At the r²SCAN level, Sc4SeS4 [C2221] shows a shear modulus G of 52 GPa and a Young's modulus of 128 GPa.